First-principles data

## Ge₅Pd₃Yb₂ (space group Ibam)
DFT (r2SCAN) results
DOS at the Fermi level: 0.48 per eV per atom